First-principles data

orthorhombic O7Sr2Ta2 (space group Cmcm) by DFT (r2SCAN) (remark: without LO-TO splitting) → highest zone-center phonon frequency 877 cm⁻¹
monoclinic Ho3NOSe2 (space group C2/m) by r2SCAN+rVV10 → bulk modulus 86 GPa